Q: What does PBEsol give for Lu₆TaO₁₂ (space group R3̄)?
A: The density of electronic states g(E) within roughly 0.4 eV on either side of the Fermi level is 0.492 states/eV per atom.

Q: What does PBEsol give for Nb₂MoAl (space group P4₂/mmc)?
A: The density of electronic states g(E) within roughly 0.4 eV on either side of the Fermi level is 0.776 states/eV per atom and the E − E(Fm3̄m ordering) is -46.89 meV atom⁻¹.

Q: What does PBEsol give for TaNb2MoW12 (space group Fmmm)?
A: The density of electronic states g(E) within roughly 0.4 eV on either side of the Fermi level is 0.433 states/eV per atom.

Task: estimate the PBEsol result for ordered RuNi₃Si₁.₅Ge₀.₅ (space group Pm) ((100) plane strained biaxially by +1%).
Answer: density of electronic states g(E) within roughly 0.4 eV on either side of the Fermi level 0.612 states/eV per atom, strain energy per atom 1.808 meV atom⁻¹ and average in-plane stress (tensile positive) 2.382 GPa

Task: estimate the HLE17 result for NpGa₆ (space group P4/mmm).
Answer: density of electronic states g(E) within roughly 0.4 eV on either side of the Fermi level 0.643 states/eV per atom and maximum site-projected spin moment 5.046 μB

Task: estimate the TASK result for AgPb₂As₃ (space group Cc).
Answer: density of electronic states g(E) within roughly 0.4 eV on either side of the Fermi level 0.183 states/eV per atom

Task: estimate the PBEsol result for W5MoN6 (space group P3m1) (-1% biaxial strain in the (0001) plane).
Answer: density of electronic states g(E) within roughly 0.4 eV on either side of the Fermi level 0.648 states/eV per atom, strain energy per atom 3.374 meV atom⁻¹ and average in-plane stress (tensile positive) -4.775 GPa

Task: estimate the r²SCAN+rVV10 result for ordered Hf₁.₅Ti₁.₅Ru₂Ir (space group P4/mmm).
Answer: density of electronic states g(E) within roughly 0.4 eV on either side of the Fermi level 0.656 states/eV per atom

Task: estimate the r2SCAN result for NiPd₇B₄ (space group Cm).
Answer: density of electronic states g(E) within roughly 0.4 eV on either side of the Fermi level 0.274 states/eV per atom

Q: What does LDA give for ordered Ba₀.₅Sr₀.₅Cr₂O₄ (space group P3̄1m)?
A: The density of electronic states g(E) within roughly 0.4 eV on either side of the Fermi level is 0.493 states/eV per atom, the degree of spin polarisation around E_F is 76.25 % and the maximum site-projected spin moment is 2.694 μB.

Q: What does HSE06 give for WAs (space group Cmcm) ((001) plane strained biaxially by +3%)?
A: The density of electronic states g(E) within roughly 0.4 eV on either side of the Fermi level is 0.402 states/eV per atom, the strain energy per atom is 26.41 meV atom⁻¹ and the average in-plane stress (tensile positive) is 7.953 GPa.

Task: estimate the r²SCAN+D3(BJ) result for TiV2SnS8 (space group P2/m).
Answer: density of electronic states g(E) within roughly 0.4 eV on either side of the Fermi level 0.384 states/eV per atom, degree of spin polarisation around E_F 77.63 %, isotropic shear modulus μ (Hill approximation) 18.06 GPa, Hill Young's modulus E_H 47.16 GPa, maximum site-projected spin moment 1.212 μB and Poisson's ratio (Voigt–Reuss–Hill average) 0.306

Q: What does PBEsol give for Sb₂CrO₂S₃ (space group I4/mmm) (spin-unpolarized)?
A: The density of electronic states g(E) within roughly 0.4 eV on either side of the Fermi level is 0.822 states/eV per atom and the energy referenced to the state obtained from a ferromagnetic (FM) initial guess is 735.1 meV per Cr atom.

Task: estimate the revTPSS result for InSnBi (space group Pnma) ((010) plane strained biaxially by +1.5%).
Answer: density of electronic states g(E) within roughly 0.4 eV on either side of the Fermi level 0.556 states/eV per atom

Task: estimate the PBEsol result for In₂Ga₄AsPSb₄ (space group Cm).
Answer: density of electronic states g(E) within roughly 0.4 eV on either side of the Fermi level 0.110 states/eV per atom

Task: estimate the PBEsol result for La2PdPtAl2N2 (space group P21/m).
Answer: density of electronic states g(E) within roughly 0.4 eV on either side of the Fermi level 0.353 states/eV per atom

Q: What does PBEsol give for VW₂Pd₁₂ (space group I4/m)?
A: The density of electronic states g(E) within roughly 0.4 eV on either side of the Fermi level is 0.810 states/eV per atom.

Task: estimate the r2SCAN result for Ta₆PdAu (space group P4/mmm).
Answer: density of electronic states g(E) within roughly 0.4 eV on either side of the Fermi level 0.871 states/eV per atom

Task: estimate the mBEEF result for TiCo₆Si₅ (space group Cmmm) (external pressure of 6 GPa).
Answer: density of electronic states g(E) within roughly 0.4 eV on either side of the Fermi level 0.324 states/eV per atom, degree of spin polarisation around E_F 34.93 % and maximum site-projected spin moment 1.071 μB

Q: What does vdW-DF-C09 give for Ag₈Sn₂Sb (space group C2/m)?
A: The density of electronic states g(E) within roughly 0.4 eV on either side of the Fermi level is 0.291 states/eV per atom.

Q: What does PBEsol+SOC give for Ba₃FeSn₂O₉ (space group P3̄m1) (external pressure of 5 GPa)?
A: The density of electronic states g(E) within roughly 0.4 eV on either side of the Fermi level is 0.173 states/eV per atom and the largest absolute orbital contribution to an atom's magnetic moment is 0.012 μB.

Q: What does r²SCAN-L give for AuAgSn₄ (space group C2/m) (remark: doubtful)?
A: The density of electronic states g(E) within roughly 0.4 eV on either side of the Fermi level is 0.403 states/eV per atom.

Q: What does HSEsol give for Mo5Ge3 (space group I4/mcm) (-0.75% uniaxial strain along [110])?
A: The density of electronic states g(E) within roughly 0.4 eV on either side of the Fermi level is 0.498 states/eV per atom.

Q: What does PBEsol give for Co2P (space group Fm-3m)?
A: The density of electronic states g(E) within roughly 0.4 eV on either side of the Fermi level is 0.736 states/eV per atom, the isotropic shear modulus μ (Hill approximation) is 120.8 GPa, the Hill Young's modulus E_H is 311.8 GPa, the highest zone-center phonon frequency of the computed cell is 444.8 cm-1, the Poisson's ratio (Voigt–Reuss–Hill average) is 0.290 and the isotropic aggregate V_P is 7.398 km s⁻¹.